## Al3NiCa [I4mm]
DFT (r2SCAN) results
3d orbital population per Ni atom (occupied states): 9.0
occupied Ni 3d band centre relative to E_F: -1.91 eV
3p orbital population per Al atom (occupied states): 2.4
occupied Al 3p band centre relative to E_F: -2.84 eV

## Co3GeSi2 [P6/mmm]
DFT (r2SCAN) results
3d orbital population per Co atom (occupied states): 8.0
occupied Co 3d band centre relative to E_F: -2.15 eV
4s orbital population per Ge atom (occupied states): 1.5
occupied Ge 4s band centre relative to E_F: -9.20 eV
4p orbital population per Ge atom (occupied states): 2.6
occupied Ge 4p band centre relative to E_F: -4.08 eV

## La2Pt3Si [Pmm2]
DFT (r2SCAN) results
3p orbital population per Si atom (occupied states): 2.7
occupied Si 3p band centre relative to E_F: -3.29 eV

## Al2MnCuBa2F14 [C2/c]
r²SCAN+U results
3p orbital population per Al atom (occupied states): 0.5
mean energy of the filled aluminum 3p states measured from the valence band edge: -5.34 eV
2p orbital population per F atom (occupied states): 5.7
mean energy of the filled fluorine 2p states measured from the valence band edge: -4.00 eV

## Pt6Ba2SbP [C2/m]
DFT (r2SCAN) results
5p orbital population per Ba atom (occupied states): 6.0
occupied Ba 5p band centre relative to E_F: -13.49 eV
5d orbital population per Pt atom (occupied states): 9.1
occupied Pt 5d band centre relative to E_F: -3.24 eV
5s orbital population per Sb atom (occupied states): 1.6
occupied Sb 5s band centre relative to E_F: -10.72 eV

## GaLa4SbO [Cmcm]
r²SCAN+rVV10 results
5d orbital population per La atom (occupied states): 1.9
occupied La 5d band centre relative to E_F: -2.03 eV
4f orbital population per La atom (occupied states): 0.2
occupied La 4f band centre relative to E_F: -2.17 eV
4s orbital population per Ga atom (occupied states): 1.2
occupied Ga 4s band centre relative to E_F: -5.70 eV

## sarcopside-type trimagnesium phosphate
DFT (r2SCAN) results
3p orbital population per P atom (occupied states): 1.0
mean energy of the filled phosphorus 3p states measured from the valence band edge: -4.90 eV
2p orbital population per O atom (occupied states): 5.2
mean energy of the filled oxygen 2p states measured from the valence band edge: -2.61 eV

## Ni6VMg [P4/mmm]
DFT (r2SCAN) results
3d orbital population per V atom (occupied states): 4.0
occupied V 3d band centre relative to E_F: -2.77 eV
3d orbital population per Ni atom (occupied states): 8.9
occupied Ni 3d band centre relative to E_F: -2.02 eV

## GaYLa2N [P4/mmm]
DFT (r2SCAN) results
5d orbital population per La atom (occupied states): 1.9
occupied La 5d band centre relative to E_F: -1.89 eV
4f orbital population per La atom (occupied states): 0.2
occupied La 4f band centre relative to E_F: -2.09 eV
4d orbital population per Y atom (occupied states): 1.7
occupied Y 4d band centre relative to E_F: -1.85 eV

## C11H13ClN2O2 [P2_1]
r²SCAN+rVV10 results
2p orbital population per C atom (occupied states): 2.7
mean energy of the filled carbon 2p states measured from the valence band edge: -5.13 eV
1s orbital population per H atom (occupied states): 0.6
mean energy of the filled hydrogen 1s states measured from the valence band edge: -6.55 eV
2p orbital population per O atom (occupied states): 4.6
mean energy of the filled oxygen 2p states measured from the valence band edge: -4.66 eV

## Sn3Pb5Br16 [Cm]
r²SCAN+rVV10 results
6s orbital population per Pb atom (occupied states): 2.0
mean energy of the filled lead 6s states measured from the valence band edge: -6.85 eV
6p orbital population per Pb atom (occupied states): 1.4
5s orbital population per Sn atom (occupied states): 2.0
mean energy of the filled tin 5s states measured from the valence band edge: -4.80 eV
5p orbital population per Sn atom (occupied states): 1.4

## CrGeOS [Imm2]
r²SCAN+rVV10 results
2p orbital population per O atom (occupied states): 4.9
occupied O 2p band centre relative to E_F: -5.59 eV
3p orbital population per S atom (occupied states): 4.6
occupied S 3p band centre relative to E_F: -4.50 eV

## antiperovskite PbSc3B
DFT (r2SCAN) results
2p orbital population per B atom (occupied states): 2.9
occupied B 2p band centre relative to E_F: -1.55 eV

## ZrHf6Sc2 [C2/m]
DFT (r2SCAN) results
3d orbital population per Sc atom (occupied states): 1.8
occupied Sc 3d band centre relative to E_F: -1.07 eV
5d orbital population per Hf atom (occupied states): 3.0
occupied Hf 5d band centre relative to E_F: -1.50 eV
4d orbital population per Zr atom (occupied states): 3.1
occupied Zr 4d band centre relative to E_F: -1.26 eV

## TaAuRb2Te4 [Fddd]
r²SCAN+rVV10 results
4p orbital population per Rb atom (occupied states): 6.0
mean energy of the filled rubidium 4p states measured from the valence band edge: -11.80 eV
5d orbital population per Au atom (occupied states): 9.7
mean energy of the filled gold 5d states measured from the valence band edge: -4.43 eV
5d orbital population per Ta atom (occupied states): 3.9
mean energy of the filled tantalum 5d states measured from the valence band edge: -2.69 eV

## Pd5Mn2Ge [Pbam]
DFT (r2SCAN) results
3d orbital population per Mn atom (occupied states): 5.4
occupied Mn 3d band centre relative to E_F: -3.35 eV
4d orbital population per Pd atom (occupied states): 9.4
occupied Pd 4d band centre relative to E_F: -3.40 eV
4s orbital population per Ge atom (occupied states): 1.4
occupied Ge 4s band centre relative to E_F: -9.63 eV

## Cu5Ga6 [Immm]
DFT (r2SCAN) results
3d orbital population per Cu atom (occupied states): 9.7
occupied Cu 3d band centre relative to E_F: -4.06 eV
4s orbital population per Ga atom (occupied states): 1.2
occupied Ga 4s band centre relative to E_F: -7.02 eV
4p orbital population per Ga atom (occupied states): 2.4
occupied Ga 4p band centre relative to E_F: -4.58 eV

## Sr2MgB2O6 [C2/m]
DFT (r2SCAN) results
2p orbital population per B atom (occupied states): 1.0
mean energy of the filled boron 2p states measured from the valence band edge: -4.26 eV
2p orbital population per O atom (occupied states): 5.2
mean energy of the filled oxygen 2p states measured from the valence band edge: -2.52 eV

## FeTa4C2 [Cmcm]
DFT (r2SCAN) results
5d orbital population per Ta atom (occupied states): 3.9
occupied Ta 5d band centre relative to E_F: -3.37 eV
3d orbital population per Fe atom (occupied states): 6.8
occupied Fe 3d band centre relative to E_F: -2.33 eV
2p orbital population per C atom (occupied states): 3.3
occupied C 2p band centre relative to E_F: -4.80 eV

## AuPt2Ru [R-3m]
DFT (r2SCAN) results
4d orbital population per Ru atom (occupied states): 7.1
occupied Ru 4d band centre relative to E_F: -2.94 eV
5d orbital population per Pt atom (occupied states): 8.9
occupied Pt 5d band centre relative to E_F: -3.61 eV
5d orbital population per Au atom (occupied states): 9.7
occupied Au 5d band centre relative to E_F: -4.42 eV

## Al5In3Ba2 [P-4m2]
DFT (r2SCAN) results
3p orbital population per Al atom (occupied states): 2.3
occupied Al 3p band centre relative to E_F: -3.00 eV

## AmMn3Ba4O12 [R-3m]
r²SCAN+U results
5p orbital population per Ba atom (occupied states): 5.9
mean energy of the filled barium 5p states measured from the valence band edge: -11.39 eV
3d orbital population per Mn atom (occupied states): 4.8
mean energy of the filled manganese 3d states measured from the valence band edge: -4.22 eV
6d orbital population per Am atom (occupied states): 1.6
mean energy of the filled americium 6d states measured from the valence band edge: -3.58 eV

## Bi2ScNaK2 [Ibam]
r²SCAN+rVV10 results
3p orbital population per K atom (occupied states): 6.0
mean energy of the filled potassium 3p states measured from the valence band edge: -14.78 eV
3d orbital population per Sc atom (occupied states): 1.6
mean energy of the filled scandium 3d states measured from the valence band edge: -1.12 eV
6s orbital population per Bi atom (occupied states): 1.8
mean energy of the filled bismuth 6s states measured from the valence band edge: -9.83 eV

## Ga4AgIrSc2 [Amm2]
DFT (r2SCAN) results
4s orbital population per Ga atom (occupied states): 1.1
occupied Ga 4s band centre relative to E_F: -6.99 eV
4p orbital population per Ga atom (occupied states): 2.4
occupied Ga 4p band centre relative to E_F: -3.35 eV

## Ga3ZnHf3 [C2/m]
DFT (r2SCAN) results
5d orbital population per Hf atom (occupied states): 3.1
occupied Hf 5d band centre relative to E_F: -1.96 eV
3d orbital population per Zn atom (occupied states): 9.9
occupied Zn 3d band centre relative to E_F: -7.73 eV
4s orbital population per Ga atom (occupied states): 1.1
occupied Ga 4s band centre relative to E_F: -7.09 eV

## FeLaSi2 [Cmcm]
DFT (r2SCAN) results
5d orbital population per La atom (occupied states): 2.4
occupied La 5d band centre relative to E_F: -2.67 eV
4f orbital population per La atom (occupied states): 0.2
occupied La 4f band centre relative to E_F: -1.86 eV
3d orbital population per Fe atom (occupied states): 6.8
occupied Fe 3d band centre relative to E_F: -2.33 eV

## CdMgPbF6 [P-31c]
DFT (r2SCAN) results
2p orbital population per F atom (occupied states): 5.7
mean energy of the filled fluorine 2p states measured from the valence band edge: -2.65 eV

## YbCN2 [Pnma]
DFT (r2SCAN) results
5d orbital population per Yb atom (occupied states): 1.0
mean energy of the filled ytterbium 5d states measured from the valence band edge: -7.26 eV
4f orbital population per Yb atom (occupied states): 13.8
mean energy of the filled ytterbium 4f states measured from the valence band edge: -0.20 eV
2p orbital population per C atom (occupied states): 1.9
mean energy of the filled carbon 2p states measured from the valence band edge: -8.37 eV

## Ag5ZnAl6 [C2/m]
DFT (r2SCAN) results
4d orbital population per Ag atom (occupied states): 9.8
occupied Ag 4d band centre relative to E_F: -5.77 eV
3d orbital population per Zn atom (occupied states): 10
occupied Zn 3d band centre relative to E_F: -7.95 eV
3p orbital population per Al atom (occupied states): 2.4
occupied Al 3p band centre relative to E_F: -4.09 eV

## WSe2 [C2/m]
r²SCAN+rVV10 results
5d orbital population per W atom (occupied states): 4.9
occupied W 5d band centre relative to E_F: -3.15 eV
4p orbital population per Se atom (occupied states): 4.3
occupied Se 4p band centre relative to E_F: -3.45 eV

## AlCo8Nb3 [P3m1]
DFT (r2SCAN) results
4d orbital population per Nb atom (occupied states): 4.4
occupied Nb 4d band centre relative to E_F: -2.47 eV
3d orbital population per Co atom (occupied states): 7.7
occupied Co 3d band centre relative to E_F: -2.82 eV
3p orbital population per Al atom (occupied states): 2.6
occupied Al 3p band centre relative to E_F: -3.83 eV

## Ca2IrGa3 [P63/mmc]
DFT (r2SCAN) results
5d orbital population per Ir atom (occupied states): 8.2
occupied Ir 5d band centre relative to E_F: -2.49 eV
4s orbital population per Ga atom (occupied states): 1.2
occupied Ga 4s band centre relative to E_F: -6.45 eV
4p orbital population per Ga atom (occupied states): 2.6
occupied Ga 4p band centre relative to E_F: -2.92 eV